First-principles data

formula & space group & case & lab value & method & result \\
\hline
tetragonal B1 P1 & P4$_{2}$/mnm & - & B1 P1 (F-43m): shear modulus 136 GPa, Young's modulus 324 GPa & r²SCAN & shear modulus 132 GPa; Young's modulus E 309 GPa \\
triclinic As4 Br1 C12 F31 N12 & P1 & - & - & an optimally tuned hybrid (PBE-based, with a spin-orbit correction) & calculated energy difference ΔE$_{g}$ between the smallest direct and fundamental band gaps using the optimally tuned (OT) hybrid 0.00 eV \\
pyrochlore Lu2Ge2O7 & Fd-3m & (211) surface & - & r²SCAN & surface formation energy 2.22 J/m^2 \\
Cd2TeSe & P-4m2 & - & - & HSE & magnetic moment 0.00 μB/atom \\
La16ZnPdIn14O48 & P-1 & - & - & r2SCANh & formation energy -2.76 eV atom⁻¹ \\
monoclinic Zr$_{5}$Al$_{13}$Ge$_{2}$ (zirconium aluminum germanide) & C2/m & (42-1) face & - & r²SCAN & surface formation energy 1.50 J/m^2 \\
orthorhombic Sr$_{2}$SnO$_{4}$ (strontium tin oxide) & Pbam & ion: Cu, by: interstitial, directions: 1 & - & HSE06 (on a learned potential's structures, which DFT didn't relax again where its forces were small, with any size correction from that potential's own relaxations, and in HSE06's lattice) & HSE06 migration barrier of interstitial Cu along the lowest-energy path 0.83 eV \\
Ba7CuAl17Se32 & P1 & neutral Al vacancy, Al-rich & - & r²SCAN & defect formation energy 0.28 eV \\
triclinic Zn$_{3}$Ta$_{4}$O$_{13}$ (zinc tantalum oxide) & P-1 & - & - & r²SCAN & average volume per atom 11.5 A^3/atom \\
orthorhombic Pd2 Rh1 Sb1 Te2 & Pnma & - & - & GGA-PBEsol & magnetic moment 0.00 μB/atom \\
V5Ni2Ru & Pmm2 & - & - & r²SCAN & average volume per atom 12.6 A^3/atom \\
orthorhombic Al7 As4 P1 S3 & Pmc2$_{1}$ & - & - & r2SCAN+rVV10 & average volume per atom 22.4 A^3/atom \\
hexagonal ZnAl intermetallic & P-6m2 & - & - & r²SCAN & crystal density 4.96 g/cc; energy relative to the most stable decomposition products 84 meV atom⁻¹; E$_{coh}$ 2.45 eV atom⁻¹; DOS at the Fermi level 0.34 per eV per atom \\
triclinic Co16 Mo1 O37 Te7 & P1 & - & - & r2SCAN+U+rVV10 & formation energy -1.26 eV atom⁻¹ \\
cubic At1 Cd26 Na1 Se26 & F-43m & - & - & HSE & calculated E$_{g}$ 1.48 eV \\
GeV2MoO10 & P4/n & - & - & r2SCAN+U & compression modulus 35 GPa \\
orthorhombic B1 Be2 Li1 S4 & Pmn2$_{1}$ & - & - & r²SCAN & m$_{e}$* 0.63 m_e \\
orthorhombic LaY$_{2}$O$_{4}$ (lanthanum yttrium oxide) & Cmcm & (130) face & - & r²SCAN & surface formation energy 0.86 J/m^2 \\
orthorhombic Ti$_{2}$Pd$_{2}$Pt intermetallic & Cmcm & (001) face & - & r²SCAN & surface formation energy 1.67 J/m^2 \\
triclinic LaBi$_{12}$Sc$_{11}$O$_{36}$ (lanthanum bismuth scandium oxide) & P1 & - & - & r²SCAN & calculated E$_{g}$ 2.79 eV \\
TiVO4(OH) & P21/c & - & - & r2SCAN+U+rVV10 & average volume per atom 11.5 A^3/atom \\
triclinic Al2 B2 H1 N2 O10 P1 Si2 & P1 & gap: HSE06, wavelength: 589, thickness: 500 & - & r2SCAN with independent particles and HSE06's gap, at 589 nm & sub-direct-gap refractive index n(589 nm) 1.61; Δn at 589 nm (for hν < direct E$_{g}$) 0.090 \\
trigonal Hf3 Se5 Te1 & P31m & elements: metals & - & r2SCAN+rVV10 & E$_{form}$ of the lowest-energy stoichiometric antisite pair 7.35 eV \\
CuSe & Pbca & - & CuSe (P63/mmc): density 5.99 g/cm³ (298 K), cohesive energy 603 kJ/mol (heats of formation) & r2SCAN+rVV10 & crystal density 6.68 g/cc; energy relative to the most stable decomposition products 102 meV atom⁻¹; E$_{coh}$ 3.49 eV atom⁻¹ \\